DFT results

We ran DFT-PBEsol on the (100) AlNaGe surface (space group P4/nmm, #129) (6.2 Å thick film) and found that its work function is 3.71 eV. We ran DFT-PBEsol on the (010) NbTiO4 surface (space group Pnc2, #30) (7.0 Å thick film) and found that its work function is 4.60 eV. We ran WC on the (010) TiSi surface (space group Cmmm, #65) (12.6 Å thick film) and found that its work function is 3.64 eV. When a (110) film of ScRu (about 9 Å thick, with Al for the outermost Sc) is calculated with DFT-PBE, the work function is 4.57 eV. When the (10-10) NiAs-type CrSb surface (space group P63/mmc, #194) (13.9 Å thick film) is calculated with DFT (LDA), the work function is 4.93 eV. We ran DFT-PBE on the (110) surface of FeCo3 (space group Pmmm) (4.0 Å film) and found that its work function is 3.48 eV. When a (0001) film of Mo3Sn (about 9 Å thick) is calculated with DFT-PBEsol, the work function is 4.64 eV. When the (11-20) Al2GaCo2 surface (space group P3m1, #156) (6.0 Å thick film) is calculated with DFT-PBE, the work function is 4.58 eV.